Calculated properties

Q: What does RPBE//rev-vdW-DF2 give for the reaction Ru(acac)2(CO)2(g) → Ru(s) + 3 C2H2(g) + 6 CO(g) + 4 H2(g) (acac: acetylacetonate) (remark: this method missed its lab check, putting depositions too far uphill)?
A: The electronic reaction energy is 13.46 eV, the reaction free energy with each gas at 1 bar (200 °C) is 3.44 eV, the reaction free energy with each gas at 1 bar (300 °C) is 1.68 eV and the reaction free energy with each gas at 1 bar (400 °C) is -0.09 eV.

Task: estimate the r²SCAN+rVV10//rev-vdW-DF2 result for the reaction MoOCl4(g) + 4/3 (CH3)2NNH2(g) → Mo(s) + 4/3 CH3NCH2(g) + 2/3 N2(g) + 1/2 O2(g) + 4 HCl(g) (remark: this method missed its lab check, putting depositions too far uphill).
Answer: electronic reaction energy 4.15 eV, reaction free energy with each gas at 1 bar (200 °C) 0.76 eV, reaction free energy with each gas at 1 bar (300 °C) 0.16 eV and reaction free energy with each gas at 1 bar (400 °C) -0.43 eV